First-principles data

Compound	Symmetry	Case	Functional	Remark	Result
HfZr$_{2}$NbN$_{4}$	P4/mmm, #123	-	hybrid DFT (HSE06)	-	theoretical band gap 0.00 eV
BaBr$_{2}$F$_{8}$	I-4, #82	O at the F position (OF) (site 2 of 4), 1 in 32	r²SCAN50	-	theoretical gap between filled and empty levels 6.583 eV; net spin moment of the cell 1 μB; largest spin moment on one atom 0.627 μB
Ti$_{5}$Pt$_{3}$Ni$_{2}$Ge$_{5}$	C2, #5	neutral Ge vacancy (VGe) (site 3 of 3), 30-atom cell	DFT (PBEsol)	doubtful: the moment doesn't fit the electron count, so bands are partly filled on this k-mesh	net spin moment of the cell 1.9 μB; largest spin moment on one atom 0.279 μB
RhPd3	Pm-3m	neutral Pd-on-Rh antisite, 32-atom cell, Pd-rich	r²SCAN+SOC	-	defect formation energy -0.02 eV